Simulation summary

Task: estimate the PBEsol result for ZrW₄N₅ [I4/m] (fixed ZrTi₄N₅ cell) (remark: doubtful).
Answer: DOS within ~0.2 eV of EF 0.347 states/eV per atom

Task: estimate the LDA result for ZrPtSi2 [Pmn21] (-3% biaxial strain in the (001) plane).
Answer: DOS within ~0.2 eV of EF 0.309 states/eV per atom, strain energy per atom 27.50 meV per atom and ⟨σ∥⟩ (tension positive) -9.435 GPa

Task: estimate the r2SCAN result for cubic SrVO3 [Pm-3m].
Answer: DOS within ~0.2 eV of EF 0.289 states/eV per atom, degree of spin polarisation around EF 96.41 % and max. atomic spin moment ms 1.019 μB

Task: estimate the PBE result for WNb2 [Fmmm].
Answer: DOS within ~0.2 eV of EF 0.843 states/eV per atom and average Fermi velocity 6.003 10⁵ m/s

Task: estimate the r2SCAN result for ordered W₀.₅Mo₀.₅Se₃ [P4/mmm] (remark: doubtful).
Answer: DOS within ~0.2 eV of EF 0.655 states/eV per atom

Q: What does revPBE give for PtInSn [F-43m] (+3.6% uniaxial strain along [001])?
A: The DOS within ~0.2 eV of EF is 0.317 states/eV per atom and the average Fermi velocity is 10.26 10⁵ m/s.

Task: estimate the r2SCAN result for Ti₂NbGe₆ [C222] (biaxially strained by -3% in the (010) plane).
Answer: DOS within ~0.2 eV of EF 0.311 states/eV per atom, strain energy per atom 33.95 meV per atom and ⟨σ∥⟩ (tension positive) -12.06 GPa

Task: estimate the RPBE result for rock-salt titanium(III) nitride (+2% equibiaxial strain in (001), other strain components zero).
Answer: DOS within ~0.2 eV of EF 0.466 states/eV per atom, average Fermi velocity 6.539 10⁵ m/s, strain energy per atom 15.15 meV per atom and ⟨σ∥⟩ (tension positive) 11.38 GPa

Q: What does LAK give for SrZn₂ [Fd3̄m]?
A: The DOS within ~0.2 eV of EF is 0.620 states/eV per atom.

Q: What does revPBE give for Mo3CrN4 [P2/m] (+3% biaxial strain in the (001) plane) (remark: doubtful)?
A: The DOS within ~0.2 eV of EF is 0.551 states/eV per atom.

Q: What does GFN1-xTB (tight binding) give for SnSi₄CGe₄ [Cm]?
A: The DOS within ~0.2 eV of EF is 0.085 states/eV per atom.

Q: What does SCAN give for SnGeC [Imm2]?
A: The DOS within ~0.2 eV of EF is 0.300 states/eV per atom.